Simulation summary

* monoclinic CuCd2GaTeS3 (Cm): HSE12s (remark: doubtful: it includes the strain energy of another functional's geometry) energy of mixing from CuCd2GaTe4 and CuCd2GaS4 in the I-42m structure 30.03 meV/atom
* Ni2GeO4 (Fd-3m), V substituting for Ge, 1 in 4: HSE06 (remark: doubtful) computed widest gap near the Fermi level 2.412 eV, computed gap between filled and empty levels 2.412 eV, net spin moment of the cell 15 μB, largest spin moment on one atom 1.703 μB